At the sX-LDA level, CaAuSb in P63mc (+1.2% uniaxial strain along [1-100]) shows an electronic DOS in a window of about ±0.2 eV centered on the Fermi energy of 0.038 states/eV per atom.

According to rev-vdW-DF2, L1₁-ordered PtCu (at 9 GPa) (remark: without LO-TO splitting) has a highest phonon wavenumber at q = 0 (without LO–TO splitting) of 255 cm⁻¹.